Simulation summary

formula & system & method & remark & result \\
\hline
Hf(NMe2)4 adsorbed on bare bixbyite In2O3(111) & 0.56 intact molecules per nm² & rev-vdW-DF2//r2SCAN+rVV10 & not checked against measurements & electronic adsorption energy ΔE$_{ads}$, exothermic negative -2.63 eV \\
Cl$_{2}$ on the Si(100)-(2×1):F surface, one F on every dimer atom & 0.85 intact molecules per nm² & r2SCAN+rVV10 & not checked against measurements; at best metastable, as a reacted form is lower in r2SCAN+rVV10 & electronic adsorption energy ΔE$_{ads}$, exothermic negative -0.22 eV \\
Rh(C2H4)2(acac) adsorbed on Rh(111) precovered with 15.9 Si per nm² & 1.57 nm² cell, acac: acetylacetonate & r2SCAN+rVV10//rev-vdW-DF2 & the same calculation in rev-vdW-DF2 missed its lab check on clean surfaces; the slab's lower magnetic state isn't used & adsorbate binding energy (negative = attractive) -1.06 eV \\
BuOH adsorbed on Ru(0001), with a full layer of H in fcc hollows & 0.99 intact molecules per nm² & vdW-DF2 & not checked against measurements & electronic adsorption energy ΔE$_{ads}$, exothermic negative -0.44 eV \\
GaCl$_{3}$ on bare beta-Ga$_{2}$O$_{3}$(010) & 0.73 intact molecules per nm² & ωB97M-V//r2SCAN+rVV10 & not checked against measurements; counts from the monomer, though the vapour can be largely dimers; the surface is metastable, as it has a lower form; at best metastable, as a reacted form is lower in r2SCAN+rVV10 & electronic adsorption energy ΔE$_{ads}$, exothermic negative -2.86 eV \\
acetylacetone (enol) adsorbed on aminated monoclinic HfO2(001), with 3.8 bridging NH2 and 3.8 bridging OH per nm² & 0.95 intact molecules per nm² & rev-vdW-DF2//r2SCAN+rVV10 & not checked against measurements; the surface is metastable, as it has a lower form; at best metastable, as a reacted form is lower in r2SCAN+rVV10 & electronic adsorption energy ΔE$_{ads}$, exothermic negative -0.57 eV \\
Si2H6 adsorbed on α-cristobalite SiO2(101) with 4.9 single silanols per nm² & coverage 0.61 per nm², intact & rev-vdW-DF2//r2SCAN+rVV10 & the same calculation in r2SCAN+rVV10 missed its lab check & electronic adsorption energy ΔE$_{ads}$, exothermic negative -0.31 eV \\
Ti(OMe)4 adsorbed on bare CoSi2(111), ending in a Si-Co-Si trilayer & 0.91 intact molecules per nm² & rev-vdW-DF2 & not checked against measurements; counts from the monomer, though the vapour can be largely dimers & electronic adsorption energy ΔE$_{ads}$, exothermic negative -2.31 eV \\
SiH$_{2}$Cl$_{2}$ adsorbed on single-layer WS$_{2}$ without a substrate & 0.72 intact molecules per nm² & rev-vdW-DF2//r2SCAN+rVV10 & not checked against measurements & electronic adsorption energy ΔE$_{ads}$, exothermic negative -0.32 eV \\
WOCl$_{4}$ on an unpassivated Ge(100) wafer surface, p(2×2) with buckled dimers & 0.78 intact molecules per nm² & ωB97M-V//r2SCAN+rVV10 & the same calculation in r2SCAN+rVV10 missed its lab check; at best metastable, as a reacted form is lower in r2SCAN+rVV10 & electronic adsorption energy ΔE$_{ads}$, exothermic negative -1.84 eV \\
HNEtMe adsorbed on bare TiN(100) & 0.86 intact molecules per nm² & vdW-DF2 & the same calculation in r2SCAN+rVV10 missed its lab check & electronic adsorption energy ΔE$_{ads}$, exothermic negative -0.93 eV \\
HF on clean Re(0001) & 0.95 intact molecules per nm² & vdW-DF2 & the same calculation in r2SCAN+rVV10 missed its lab check & electronic adsorption energy ΔE$_{ads}$, exothermic negative -0.18 eV \\